According to SevenNet-l3i5 (machine-learned potential), Ge₃Sn₃N₈ (#166) has a bulk elastic modulus of 180 GPa.